| formula | space group | theory | volume [Å3/atom] |
|---|---|---|---|
| LiMgN | F-43m | SCAN | 10 |